CHF3-adsorbed α-quartz SiO2 (0001) surface, 9.7 geminal silanol groups/nm² (adsorbed without dissociation, 0.70/nm²) was studied in r2SCAN+rVV10, where its deformation energy of the surface equals 0.01 eV, its deformation energy of the adsorbate equals 0.00 eV, its interaction energy of the deformed adsorbate and surface equals -0.29 eV, its nonlocal dispersion term of the adsorption energy equals -0.14 eV, its zero-point energy change on adsorption equals 0.02 eV and its highest harmonic wavenumber of the adsorbate equals 3127 cm-1. Within r2SCAN-D4//ωB97X-D3(BJ), the gas-phase dissociative electron attachment e⁻ + PH2Et → PHEt⁻ + H (remark: not checked against measurements) is found to have a thermochemical threshold energy at 0 K of 2.44 eV. the gas-phase reaction HfCl3(OMe) → HfCl2(OMe) + Cl was studied in r2SCAN-D4//PBE0-D3(BJ) (remark: not checked against measurements), where its bond dissociation enthalpy at 298 K equals 510.1 kJ/mol. an isolated system of one neutral aluminum atom and one neutral tin atom (lowest-lying state found, measured from the free-atom dissociation limit) was studied in scalar-relativistic r2SCAN (remark: not checked against measurements; the basis may hold a barely bound electron too tightly), where its interaction energy (0.4 Å apart) equals 2314.8 eV. Within G0W0 from r2SCAN + r2SCAN relaxation energies, an Y_C center in cubic diamond (carbon) (remark: not converged with the cell's size; less sure for a partly filled d or f shell; the host's gap may be too narrow; not checked against measurements) is found to have a transition level above valence band (+1/0) of 1.36 eV and a transition level above valence band (0/-1) of 2.74 eV. Within PBE0-D3(BJ)//ωB97X-D3(BJ), the gas-phase dissociative ionization e⁻ + BCl(OEt) → B(OEt) + Cl⁺ + 2 e⁻ (remark: not checked against measurements) is found to have a thermochemical threshold energy at 0 K of 16.39 eV. The removal of one surface atom as SiH2(g) on clean p(2×2)-reconstructed Si(100) surface with asymmetric (buckled) dimers after uptake of 10.2 H atoms/nm² (in-plane supercell area: 1.18 nm2) was studied in rev-vdW-DF2//r2SCAN+rVV10 (remark: not checked against measurements; a rebuilt layer, which a real surface needn't reach; an upper bound), where its removal energy (at the easiest site found, with any ligands taken from the surface) equals 4.35 eV. the elementary step *HI → *H + *I on the Ni/Si-terminated (111) surface of NiSi was studied in optB88-vdW//rev-vdW-DF2 (remark: the same calculation in rev-vdW-DF2 missed its lab check; the saddle is mainly another motion than the bond's breaking), where its activation barrier from the adsorbed reactant equals 0.06 eV and its energy of the transition state relative to the gas-phase reactant equals -0.36 eV. Within DFT (r2SCAN), the 13 non-hydroxyl O atoms (those within 4 Å of the defect) at interstitial H (charge +1; as a hydroxyl; nearest metals Ga at 2.4 Å, Zn at 2.4 Å, In at 3.1 Å, Ga at 3.3 Å and Ga at 3.3 Å) in a-InGaZnO4 at a low density of 5.24 g/cm³ (remark: not checked against measurements; a learned potential made the glass; without the cell's charged background, about 0.2 eV higher per unit of positive charge) is found to have a mean initial-state O 1s binding-energy shift (relative to the same atoms without the defect) of 0.08 eV. Co migration by the vacancy mechanism in TiTaN2 [I41/amd] (an ordered alloy, on N's site, paired with a vacancy of N) was studied in DFT (r2SCAN) (remark: this method missed its lab check), where its activation energy of diffusion at a fixed vacancy concentration equals 2.42 eV. A recoiling Mg atom in cubic magnesium monoxide (MgO) [Fm-3m] (one simulation of a primary knock-on atom with 6 bonds to oxygen, 0 K cell of 184 atoms, launched with 56.3 eV roughly 3° off [211] and 37° from head-on toward a bonded neighbor, launch line passing 1.1 Å from the oxygen atom 3.5 Å ahead) was studied in r2SCAN molecular dynamics, where its time of the highest potential energy equals 63.2 fs, its distance of the struck atom from its site (at the highest potential energy) equals 3.28 Å, its closest Mg-Mg approach in the cell equals 1.58 Å, its closest Mg-O approach in the cell equals 1.20 Å and its closest O-O approach in the cell equals 1.34 Å. H_i near the a-HfO2/a-InGaZn4O7 interface (amorphous InGaZn4O7 layer, 5.8 Å away from interface 1, bonded to 1 oxygen when the charge is +1 and to 1 indium when it is -1, Fermi level at the top of the valence band of amorphous InGaZn4O7, with respect to H2 molecules) was studied in DFT (r2SCAN) (remark: one site in one model; not checked against measurements), where its formation energy (charge +1) equals -1.63 eV and its formation energy (charge -1) equals 2.86 eV. Within PBEsol + Landauer transport, asymmetric CSL boundary of fcc Cu with an O interstitial, Σ75, 52.2°, (3 -4 0)/(2 -11 10) (MLIP stability rank 3/96 (rank 1 most stable), solute coverage 1.04 atoms/nm²) (remark: the same calculation in r2SCAN missed its lab check on pure metals' clean boundaries; may depend on the cell's size) is found to have a specific resistance added to the clean boundary's of 0.118 fΩ m², a specific resistance of 0.313 fΩ m², a mean electron reflection probability of 26.8 % and a Landauer conductance per area of 0.8560 ×10¹⁵ S/m². An In atom (bonded to 6 O at 2.04 to 2.38 Å) in amorphous In-Ga-Zn-O (In:Ga:Zn = 1:1:2) (non-defective cell, melt-quench realization 1) was studied in HSE06 on r2SCAN geometries (remark: such values missed their lab check, which had only other elements; a learned potential made the glass; the sign means little, as η is near 1), where its quadrupole coupling C_Q of ¹¹⁵In equals -239 MHz. Within r2SCAN on r2SCAN+rVV10 geometries, a Pca2_1 HfO2 (100) slab in vacuum (2 cation layers) (polar axis [001], no adsorbates) (remark: not checked against measurements) is found to have an energy of the crystal that it was cut from relative to the bulk monoclinic (P21/c) phase of 61.7 meV per cation. Within DFT (r2SCAN), zinc-blende GaP [F-43m] is found to have a highest phonon frequency of 12.1 THz, a direction-averaged slow transverse sound speed of 3.53 km/s, a direction-averaged fast transverse sound speed of 4.01 km/s and a direction-averaged longitudinal sound speed of 6.39 km/s. The reaction 1/2 O2(g) → O(surface) on TiN(100) slab, initially bare, with O surface coverage of 5.6 atoms per square nanometre (in-plane supercell area: 0.71 nm2) was studied in r2SCAN+rVV10 (remark: not checked against measurements; a rebuilt layer, which a real surface needn't reach), where its mean reaction energy (from zero up to this coverage) equals -3.48 eV and its mean reaction energy (from 2.8 per nm² up to this coverage) equals -3.83 eV. the rupture of the silicon-silicon bond of SiH2-SiH2 by the aqueous HF2⁻ anion in the SiH2(SiH2)3 ring used to model amorphous silicon (microsolvated by 3 extra waters, 1 mol/L etchant, associative route) was studied in ωB97M-V/SMD//B3LYP-D4 (remark: this method missed its lab check), where its electronic energy of the reactant complex relative to the separated reactants equals -30.6 kJ/mol, its electronic energy of the first transition state relative to the separated reactants (Si-F forms) equals -4.1 kJ/mol, its electronic energy of the first intermediate relative to the separated reactants (adduct) equals -11.4 kJ/mol, its electronic energy of the second transition state relative to the separated reactants (Si-Si breaks) equals -1.5 kJ/mol, its electronic energy of the second intermediate relative to the separated reactants (with the bond broken and a new group on the center) equals -16.5 kJ/mol and its electronic energy of the product complex relative to the separated reactants equals -173.2 kJ/mol. An O atom (neighbours Zn at 2.01 Å (which has 4 O), In at 2.10 Å (5 O), Zn at 2.10 Å (5 O), In at 2.17 Å (5 O)) in amorphous In-Ga-Zn-O (In:Ga:Zn = 1:1:4) (quenched sample no. 3, free of defects, convolved with a 1 eV broadening function, energies calibrated on the observed peak of ZnO) was studied in LAK with a full core hole on r2SCAN geometries (remark: such values missed their lab check; a learned potential made the glass), where its onset of the O K-edge absorption (where the cross-section reaches 0.25 Mb) equals 531.32 eV, its centroid of the O K-edge absorption (over 528 to 548 eV) equals 538.56 eV, its peak energy of the O K-edge absorption (1st of 5 peaks) equals 532.8 eV, its peak energy of the O K-edge absorption (2nd of 5 peaks) equals 535.4 eV, its peak energy of the O K-edge absorption (3rd of 5 peaks) equals 538.4 eV and its peak energy of the O K-edge absorption (4th of 5 peaks) equals 540.3 eV. The reaction SnH4(g) → SnH3* + H* (dissociative adsorption) at two bonded surface atoms (bare Ge and bare Ge) on hydrogen-passivated germanium (110) surface outside the reaction site (1.36 nm² simulation cell) was studied in RPBE//r2SCAN+rVV10 (remark: r2SCAN+rVV10 missed its lab check on barriers), where its activation barrier (from the adsorbed state) equals 0.40 eV, its transition-state energy (relative to the separated reactants) equals 0.52 eV, its reverse barrier equals 1.60 eV and its overall barrier (largest rise from any state to a later one) equals 0.52 eV. Within hybrid DFT (HSE06), the H_i–P_Si center in sinoite (disilicon dinitride oxide) (charge +1, spin 1/2, about C1 symmetry, nucleus: P with 1 O at 1.55 Å and 3 N at 1.64 Å, part of the defect, 3.09 Å from the atom with the most spin) (remark: this charge is never the stable one) is found to have a net spin on the atom (in its Voronoi cell) of 0.000 electrons. Randomly placed Hf vacancies in cubic hafnium(III) nitride (HfN) [Fm-3m] (Hf-site fraction 6%, overall site fraction 2.9/100) was studied in DFT-PBEsol, where its root-mean-square displacement of the atoms from their lattice sites equals 0.06 Å and its largest principal strain against the perfect crystal at equal volume (in any cell, uncertain by up to 2 points) equals 0.2 %. Within r2SCAN+rVV10 with HSE06 band edges, a Br_Se center in 2H-molybdenum(IV) selenide (remark: a charge may not be stable; this method missed its lab check) is found to have a transition level above valence band (0/-1) of 1.32 eV and a transition level below conduction band (0/-1) of 0.07 eV. Within ωB97M-V//r2SCAN+rVV10, the ligand transfer F* + TiCl4 → Cl* + TiFCl3, which hands Cl to a top Hf atom (originally bonded to 6 F) on HfF4(100) slab (in-plane supercell area: 1.52 nm2) (remark: not checked against measurements) is found to have an adsorption energy before reaction (negative if bound) of -1.02 eV, a reaction energy (from the separated reactants to the separated products) of -0.02 eV, a reaction energy (from the separated reactants to the adsorbed products, before desorption) of -0.70 eV and a desorption energy of the gaseous product of 0.69 eV.